We ran r2SCAN with HSE06 band edges on the Cl interstitial in B-Nb2O5 (C2/c) (remark: a lower state may be missing; such peaks were too low in GaN) and found that its PL peak position for radiative hole capture by the -1 charge state is 1.10 eV. We ran r2SCAN with HSE06 band edges on an As substitutional on N in wurtzite AlN (P6_3mc) (remark: such peaks were too low in GaN) and found that its emission peak energy for radiative electron capture in charge state +1 is 3.54 eV. We ran r2SCAN with HSE06 band edges on the Mn interstitial in monoclinic HfO2 (remark: a lower state may be missing; an unsure finite-size correction; such peaks were too low in GaN) and found that its emission peak energy for radiative electron capture in charge state +3 is 2.46 eV. We ran r2SCAN with HSE06 band edges on interstitial Na in Cu2O (Pn-3m) (remark: a lower state may be missing; such peaks were too low in GaN) and found that its PL peak position for radiative hole capture by the 0 charge state is 1.29 eV. We ran r2SCAN with HSE06 band edges on a Co substitutional on Al in ScAl7N8 (Cm) (ordered-alloy cell, site 2a, N coordination number 4, mean interatomic distance to these N atoms 1.91 Å) (remark: such peaks were too low in GaN; this method missed its lab check on levels) and found that its emission peak energy for radiative electron capture in charge state 0 is 2.30 eV. We ran r2SCAN+rVV10 with HSE06 band edges on a La substitutional on Mo in 2H-MoS2 (P6_3/mmc) (remark: the carriers may be the host's own; not converged with the cell's size; such peaks were too low in GaN; this method missed its lab check on levels) and found that its emission peak energy for radiative electron capture in charge state 0 is 1.04 eV. When a vanadium substitutional on Mg in MgO (Fm-3m) is calculated with r2SCAN with HSE06 band edges (remark: such peaks were too low in GaN; this method missed its lab check on levels), the PL peak position for radiative hole capture by the 0 charge state is 2.48 eV. We ran r2SCAN+rVV10 with HSE06 band edges on a W substitutional on Al in AlSb (F-43m) (remark: such peaks were too low in GaN) and found that its PL peak position for radiative hole capture by the 0 charge state is 0.78 eV. When interstitial Ru in zinc-blende GeSi (F-43m) is calculated with r2SCAN with HSE06 band edges (remark: a lower state may be missing; such peaks were too low in GaN), the emission peak energy for radiative electron capture in charge state +1 is 0.87 eV. When interstitial Cr in B-Ta2O5 (C2/c) is calculated with r2SCAN with HSE06 band edges (remark: a lower state may be missing; an unsure finite-size correction; such peaks were too low in GaN), the emission peak energy for radiative electron capture in charge state +4 is 2.16 eV. We ran r2SCAN with HSE06 band edges on a Zn substitutional on Ca in cubic CaF2 (remark: such peaks were too low in GaN) and found that its PL peak position for radiative hole capture by the -2 charge state is 5.73 eV. We ran r2SCAN with HSE06 band edges + a polaron self-interaction correction on Si on Zr's site in HfZrO4 (Cmmm) (remark: such peaks were too low in GaN) and found that its emission peak energy for radiative electron capture in charge state +1 is 3.01 eV. When a Nb substitutional on Si in beta-Si3N4 is calculated with r2SCAN with HSE06 band edges (remark: such peaks were too low in GaN; this method missed its lab check on levels), the emission peak energy for radiative electron capture in charge state +1 is 2.38 eV. We ran r2SCAN with HSE06 band edges on a Sb substitutional on Si in low quartz (SiO2) (remark: such peaks were too low in GaN; this method missed its lab check on levels) and found that its PL peak position for radiative hole capture by the -1 charge state is 2.60 eV. We ran r2SCAN with HSE06 band edges on interstitial Ta in B4C (Cm) (remark: a lower state may be missing; a charge may not be stable; such peaks were too low in GaN) and found that its PL peak position for radiative hole capture by the 0 charge state is 2.16 eV. When the N interstitial in hexagonal CdSe is calculated with r2SCAN+rVV10 with HSE06 band edges (remark: a lower state may be missing; such peaks were too low in GaN), the PL peak position for radiative hole capture by the 0 charge state is 0.42 eV. When Ti on In's site in In3AlAs4 (P-43m) (an ordered alloy) is calculated with r2SCAN+rVV10 with HSE06 band edges (remark: such peaks were too low in GaN; this method missed its lab check on levels), the PL peak position for radiative hole capture by the 0 charge state is 0.57 eV. We ran r2SCAN+rVV10 with HSE06 band edges on W on Ge's site in cristobalite-like GeSe2 (I-42d) (remark: such peaks were too low in GaN) and found that its emission peak energy for radiative electron capture in charge state +1 is 1.23 eV. When a Sn substitutional on Se in zinc-blende ZnSe (F-43m) is calculated with r2SCAN with HSE06 band edges (remark: may be too deep; such peaks were too low in GaN), the emission peak energy for radiative electron capture in charge state +1 is 1.00 eV. We ran r2SCAN with HSE06 band edges on the Cu interstitial in alpha-Ga2O3 (remark: a lower state may be missing; such peaks were too low in GaN) and found that its PL peak position for radiative hole capture by the +1 charge state is 1.55 eV. We ran r2SCAN with HSE06 band edges on the Fe interstitial in zinc-blende AlAs (remark: a lower state may be missing; such peaks were too low in GaN) and found that its PL peak position for radiative hole capture by the 0 charge state is 1.11 eV. When a Ga substitutional on W in 2H-WS2 is calculated with r2SCAN+rVV10 with HSE06 band edges (remark: a lower state may be missing; such peaks were too low in GaN; this method missed its lab check on levels), the emission peak energy for radiative electron capture in charge state 0 is 1.00 eV. We ran r2SCAN+rVV10 with HSE06 band edges on the C interstitial in ZnTe (F-43m) (remark: a lower state may be missing; such peaks were too low in GaN) and found that its PL peak position for radiative hole capture by the -1 charge state is 0.86 eV. We ran r2SCAN with HSE06 band edges on a Bi substitutional on Ga in ZnInGaO4 (R3m) (remark: such peaks were too low in GaN) and found that its PL peak position for radiative hole capture by the 0 charge state is 0.78 eV.